First-principles data

[rev-vdW-DF2] bilayer ZnBr2 of CdI2 type with parallel layers in AbC/AbC stacking, sites labeled bottom to top, uppercase for anions and lowercase for cations (remark: not checked against measurements): interlayer shear mode frequency in the rigid-layer approximation = 13.6 cm-1, rigid-layer compressional mode frequency = 28.0 cm-1